Computed values

1. SiO2(101) surface in the α-cristobalite phase with a silanol number of 4.9 OH/nm² (single silanols), etch step (*O)SiF3 + HF(g) + NH3(g) → *OH + NH3(g) + SiF4(g) (HF breaking the last Si-O back bond, with NH3 as the proton's relay), 1.63 nm² supercell: transition-state theory on HSE06-D3(BJ)//r2SCAN+rVV10 with a ωB97M-V cluster correction (remark: r2SCAN+rVV10 missed its lab check on barriers; a barrierless path may exist; a higher saddle may lie on the way; a lower path may exist; a proton is already shared or passed in the adsorbed state; the products lie above the transition state; the saddle covers only a later part of the step) base-10 logarithm of the first-order rate constant in s⁻¹ for reaction of the adsorbed reactant at 25 °C 2.1, base-10 logarithm of the first-order rate constant in s⁻¹ for reaction of the adsorbed reactant at 250 °C 7.2, base-10 logarithm of the first-order rate constant in s⁻¹ for reaction of the adsorbed reactant at 600 °C 9.9